compound; system; theory; remark; avg. ICOHP (O–Hf back bonds, intact), before modification, surface O binding 2 added H [eV]; average O-Hf back-bond ICOHP after surface modification (unbroken bonds, surface O with 2 added H) [eV]
initially bare amorphous HfO2, after adsorbing 15.1 HF per nm²; 1.20 nm² cell; r²SCAN+rVV10; "a rebuilt layer, which a real surface needn't reach; from a provisional projection; one patch of a glass that a learned potential made"; -4.04; -3.18